When GaCrMoTe4 (P-1) is calculated with r2SCAN+rVV10 (remark: the magnetic order is undecided), the net moment is 0.48 μB/atom.
When AcMgAgBiAs (#156) is calculated with HSE06 hybrid DFT, the calculated least direct gap is 0.88 eV.